{"formula": "corundum-type Ga2O3", "case": "In_Ga defect, neutral, 1e20 defects/cm³, averaged over directions", "xc": "r2SCAN + T-matrix and Boltzmann transport", "remark": "this method missed its lab check", "lattice thermal conductivity κL at room temperature in the mass-only approximation for defect scattering [W m-1 K-1]": 15.8, "κ_lat at room temperature with the defect modeled as a pure force-constant perturbation [W m-1 K-1]": 16.0}